First-principles data

triclinic VLiOF4 in P-1; r2SCAN meta-GGA; mean atomic volume: 11.7 Å^3/atom
Pt(BF4)F in P4/n; r2SCAN meta-GGA; ΔEf: -2.08 eV atom⁻¹
tetragonal rhenium oxytrichloride in P42/mnm; r2SCAN+rVV10; ΔEf: -1.15 eV atom⁻¹
SrMgTiO4 in Pnma; the learned potential PET-MAD, at its own relaxed structure and not DFT's; MLIP-relaxed volume: 12.59 Å^3/atom; MLFF-predicted E_form after MLFF relaxation: -3.142 eV atom⁻¹; ΔE_MLIP vs. competing phases (all phases MLIP-relaxed): 193 meV atom⁻¹
hexagonal CuEu2LiSb2 in P-6m2; r2SCAN meta-GGA; max. atomic moment: 6.89 μB; volume magnetization μ0M: 1.07 T; magnitude of the spin polarization at the Fermi level: 100 %; E(lowest non-FM order) − E(FM): 5 meV per magnetic atom
monoclinic LaKSiS4 in P21; r2SCAN meta-GGA; ΔEf: -1.71 eV atom⁻¹
orthorhombic rhenium trioxide in Pnma; DFT (PBE); magnetic moment: 0.00 Bohr magnetons per atom
thortveitite-type calcium pyroarsenate in C2/m; r2SCAN+rVV10; magnetic moment: 0.00 Bohr magnetons per atom